Simulation summary

Y4Sb3Te5 [P-4m2], spin-orbit: if heavy
functional: the Boltzmann equation for a metal (on r2SCAN's electron-phonon coupling, with PBEsol's spin-orbit correction)
phonon contribution to the electrical resistivity at 300 K at the r2SCAN level, with any spin-orbit coupling (SOC) correction included: 24.98 μΩ cm
e-ph-limited resistivity at 300 K, minimised over current direction: 16.68 μΩ cm
ratio of the resistivity along the least conductive direction to that along the most conductive: 390.51
r2SCAN electron mean free path at 300 K, including any spin-orbit correction: 11.5 nm
electron Drude lifetime τD at T = 300 K from r2SCAN, with spin–orbit correction if any: 9.0 fs
r2SCAN resistivity of a square wire of width 8 nm at 300 K, including any spin-orbit correction: 45.1 μΩ cm

HfScB4 [Pmma, No. 51], spin-orbit: if heavy
functional: the Boltzmann equation for a metal (on r2SCAN's electron-phonon coupling, with PBEsol's spin-orbit correction)
phonon contribution to the electrical resistivity at 300 K at the r2SCAN level, with any spin-orbit coupling (SOC) correction included: 10.49 μΩ cm
e-ph-limited resistivity at 300 K, minimised over current direction: 9.01 μΩ cm
ratio of the resistivity along the least conductive direction to that along the most conductive: 1.30
r2SCAN electron mean free path at 300 K, including any spin-orbit correction: 17.0 nm
electron Drude lifetime τD at T = 300 K from r2SCAN, with spin–orbit correction if any: 23.6 fs
r2SCAN resistivity of a square wire of width 8 nm at 300 K, including any spin-orbit correction: 20.9 μΩ cm

ZnPd2Ca2 [Immm, No. 71], spin-orbit: if heavy
functional: phonons alone in r2SCAN, at 300 K
phonon contribution to the electrical resistivity at 300 K at the r2SCAN level, with any spin-orbit coupling (SOC) correction included: 9.12 μΩ cm
r2SCAN electron mean free path at 300 K, including any spin-orbit correction: 16.0 nm

SnZr2 [I4/mcm, No. 140], spin-orbit: if heavy
functional: the Boltzmann equation for a metal (on r2SCAN's electron-phonon coupling, with PBEsol's spin-orbit correction)
phonon contribution to the electrical resistivity at 300 K at the r2SCAN level, with any spin-orbit coupling (SOC) correction included: 30.14 μΩ cm
e-ph-limited resistivity at 300 K, minimised over current direction: 19.36 μΩ cm
ratio of the resistivity along the least conductive direction to that along the most conductive: 2.16
r2SCAN electron mean free path at 300 K, including any spin-orbit correction: 8.3 nm
electron Drude lifetime τD at T = 300 K from r2SCAN, with spin–orbit correction if any: 14.8 fs
r2SCAN resistivity of a square wire of width 8 nm at 300 K, including any spin-orbit correction: 27.9 μΩ cm

ScSiSe [P4/nmm, No. 129], spin-orbit: if heavy
functional: phonons alone in r2SCAN, at 300 K
phonon contribution to the electrical resistivity at 300 K at the r2SCAN level, with any spin-orbit coupling (SOC) correction included: 23.93 μΩ cm
r2SCAN electron mean free path at 300 K, including any spin-orbit correction: 7.0 nm

OsO3 [Pm-3m, No. 221], spin-orbit: if heavy
functional: the Boltzmann equation for a metal (on r2SCAN's electron-phonon coupling, with PBEsol's spin-orbit correction)
phonon contribution to the electrical resistivity at 300 K at the r2SCAN level, with any spin-orbit coupling (SOC) correction included: 5.75 μΩ cm
phonon-limited resistivity at 300 K along the most conductive direction (r2SCAN, with any spin-orbit correction): 5.75 μΩ cm
maximum-to-minimum directional resistivity ratio from r2SCAN with any spin-orbit coupling correction: 1.00
r2SCAN electron mean free path at 300 K, including any spin-orbit correction: 17.2 nm
electron Drude lifetime τD at T = 300 K from r2SCAN, with spin–orbit correction if any: 23.2 fs
r2SCAN resistivity of a square wire of width 8 nm at 300 K, including any spin-orbit correction: 11.0 μΩ cm

Ti2ScB2N2 [R-3m, No. 166], spin-orbit: if heavy
functional: phonons alone in r2SCAN, at 300 K
phonon contribution to the electrical resistivity at 300 K at the r2SCAN level, with any spin-orbit coupling (SOC) correction included: 21.47 μΩ cm
r2SCAN electron mean free path at 300 K, including any spin-orbit correction: 10.3 nm

Rh4Ru7Li [P-6m2, No. 187], spin-orbit: if heavy
functional: phonons alone in r2SCAN, at 300 K
phonon contribution to the electrical resistivity at 300 K at the r2SCAN level, with any spin-orbit coupling (SOC) correction included: 10.80 μΩ cm
r2SCAN electron mean free path at 300 K, including any spin-orbit correction: 6.5 nm

Nb4Ba3O12 [Im-3m, No. 229], spin-orbit: if heavy
functional: phonons alone in r2SCAN, at 300 K
phonon contribution to the electrical resistivity at 300 K at the r2SCAN level, with any spin-orbit coupling (SOC) correction included: 18.99 μΩ cm
r2SCAN electron mean free path at 300 K, including any spin-orbit correction: 12.5 nm

Y3C12Sb2 [P-3m1, No. 164], spin-orbit: if heavy
functional: the Boltzmann equation for a metal (on r2SCAN's electron-phonon coupling, with PBEsol's spin-orbit correction)
phonon contribution to the electrical resistivity at 300 K at the r2SCAN level, with any spin-orbit coupling (SOC) correction included: 20.13 μΩ cm
e-ph-limited resistivity at 300 K, minimised over current direction: 15.30 μΩ cm
ratio of the resistivity along the least conductive direction to that along the most conductive: 3.57
r2SCAN electron mean free path at 300 K, including any spin-orbit correction: 12.7 nm
electron Drude lifetime τD at T = 300 K from r2SCAN, with spin–orbit correction if any: 16.8 fs
r2SCAN resistivity of a square wire of width 8 nm at 300 K, including any spin-orbit correction: 33.0 μΩ cm

Cs2Cl [I4/mmm, No. 139], spin-orbit: if heavy
functional: phonons alone in r2SCAN, at 300 K
phonon contribution to the electrical resistivity at 300 K at the r2SCAN level, with any spin-orbit coupling (SOC) correction included: 11.74 μΩ cm
r2SCAN electron mean free path at 300 K, including any spin-orbit correction: 49.9 nm

Pt2Ta [Immm, No. 71], spin-orbit: if heavy
functional: the Boltzmann equation for a metal (on r2SCAN's electron-phonon coupling, with PBEsol's spin-orbit correction)
phonon contribution to the electrical resistivity at 300 K at the r2SCAN level, with any spin-orbit coupling (SOC) correction included: 16.12 μΩ cm
phonon-limited resistivity at 300 K along the most conductive direction (r2SCAN, with any spin-orbit correction): 9.21 μΩ cm
maximum-to-minimum directional resistivity ratio from r2SCAN with any spin-orbit coupling correction: 6.25
r2SCAN electron mean free path at 300 K, including any spin-orbit correction: 7.1 nm
electron mean free time in the Drude model at 300 K: 8.9 fs
r2SCAN resistivity of a square wire of width 8 nm at 300 K, including any spin-orbit correction: 14.4 μΩ cm

SnIr [P-62m, No. 189], spin-orbit: if heavy
functional: the Boltzmann equation for a metal (on r2SCAN's electron-phonon coupling, with PBEsol's spin-orbit correction)
phonon contribution to the electrical resistivity at 300 K at the r2SCAN level, with any spin-orbit coupling (SOC) correction included: 7.01 μΩ cm
phonon-limited resistivity at 300 K along the most conductive direction (r2SCAN, with any spin-orbit correction): 2.54 μΩ cm
maximum-to-minimum directional resistivity ratio from r2SCAN with any spin-orbit coupling correction: 23.07
r2SCAN electron mean free path at 300 K, including any spin-orbit correction: 22.5 nm
electron mean free time in the Drude model at 300 K: 24.3 fs
r2SCAN resistivity of a square wire of width 8 nm at 300 K, including any spin-orbit correction: 4.4 μΩ cm

Pd4YCa3 [Im-3m, No. 229], spin-orbit: if heavy
functional: phonons alone in r2SCAN, at 300 K
phonon contribution to the electrical resistivity at 300 K at the r2SCAN level, with any spin-orbit coupling (SOC) correction included: 8.45 μΩ cm
r2SCAN electron mean free path at 300 K, including any spin-orbit correction: 23.2 nm

AlTi3C2 MAX phase, spin-orbit: if heavy
functional: phonons alone in r2SCAN, at 300 K
phonon contribution to the electrical resistivity at 300 K at the r2SCAN level, with any spin-orbit coupling (SOC) correction included: 16.92 μΩ cm
r2SCAN electron mean free path at 300 K, including any spin-orbit correction: 12.2 nm

AlPd3Ca3 [Cmcm, No. 63], spin-orbit: if heavy
functional: phonons alone in r2SCAN, at 300 K
phonon contribution to the electrical resistivity at 300 K at the r2SCAN level, with any spin-orbit coupling (SOC) correction included: 22.52 μΩ cm
r2SCAN electron mean free path at 300 K, including any spin-orbit correction: 9.3 nm

Sr2BeAl [R3m], spin-orbit: if heavy
functional: phonons alone in r2SCAN, at 300 K
remark: relaxed again to a volume 9% larger than its try's
phonon contribution to the electrical resistivity at 300 K at the r2SCAN level, with any spin-orbit coupling (SOC) correction included: 41.86 μΩ cm
r2SCAN electron mean free path at 300 K, including any spin-orbit correction: 4.9 nm

Ni2B [Fm-3m, No. 225], spin-orbit: if heavy
functional: phonons alone in r2SCAN, at 300 K
phonon contribution to the electrical resistivity at 300 K at the r2SCAN level, with any spin-orbit coupling (SOC) correction included: 5.69 μΩ cm
r2SCAN electron mean free path at 300 K, including any spin-orbit correction: 17.1 nm

Sc2AsSe [P63/mmc, No. 194], spin-orbit: if heavy
functional: phonons alone in r2SCAN, at 300 K
phonon contribution to the electrical resistivity at 300 K at the r2SCAN level, with any spin-orbit coupling (SOC) correction included: 26.55 μΩ cm
r2SCAN electron mean free path at 300 K, including any spin-orbit correction: 6.7 nm

Sn4Pd2Rh [R-3m, No. 166], spin-orbit: if heavy
functional: the Boltzmann equation for a metal (on r2SCAN's electron-phonon coupling, with PBEsol's spin-orbit correction)
phonon contribution to the electrical resistivity at 300 K at the r2SCAN level, with any spin-orbit coupling (SOC) correction included: 11.79 μΩ cm
e-ph-limited resistivity at 300 K, minimised over current direction: 9.35 μΩ cm
ratio of the resistivity along the least conductive direction to that along the most conductive: 2.65
r2SCAN electron mean free path at 300 K, including any spin-orbit correction: 10.8 nm
electron Drude lifetime τD at T = 300 K from r2SCAN, with spin–orbit correction if any: 11.0 fs
r2SCAN resistivity of a square wire of width 8 nm at 300 K, including any spin-orbit correction: 20.4 μΩ cm

ZrSiSe [P4/nmm], spin-orbit: if heavy
functional: phonons alone in r2SCAN, at 300 K
phonon contribution to the electrical resistivity at 300 K at the r2SCAN level, with any spin-orbit coupling (SOC) correction included: 19.85 μΩ cm
r2SCAN electron mean free path at 300 K, including any spin-orbit correction: 37.6 nm

mitrofanovite Pt3Te4, spin-orbit: if heavy
functional: the Boltzmann equation for a metal (on r2SCAN's electron-phonon coupling, with PBEsol's spin-orbit correction)
phonon contribution to the electrical resistivity at 300 K at the r2SCAN level, with any spin-orbit coupling (SOC) correction included: 23.19 μΩ cm
e-ph-limited resistivity at 300 K, minimised over current direction: 17.54 μΩ cm
ratio of the resistivity along the least conductive direction to that along the most conductive: 3.71
r2SCAN electron mean free path at 300 K, including any spin-orbit correction: 10.2 nm
electron Drude lifetime τD at T = 300 K from r2SCAN, with spin–orbit correction if any: 14.8 fs
r2SCAN resistivity of a square wire of width 8 nm at 300 K, including any spin-orbit correction: 35.5 μΩ cm

Ag3Mg [Pmmn, No. 59], spin-orbit: if heavy
functional: phonons alone in r2SCAN, at 300 K
phonon contribution to the electrical resistivity at 300 K at the r2SCAN level, with any spin-orbit coupling (SOC) correction included: 3.41 μΩ cm
r2SCAN electron mean free path at 300 K, including any spin-orbit correction: 31.2 nm

Pd5CuZn3 [I4mm], spin-orbit: if heavy
functional: phonons alone in r2SCAN, at 300 K
phonon contribution to the electrical resistivity at 300 K at the r2SCAN level, with any spin-orbit coupling (SOC) correction included: 3.73 μΩ cm
r2SCAN electron mean free path at 300 K, including any spin-orbit correction: 36.9 nm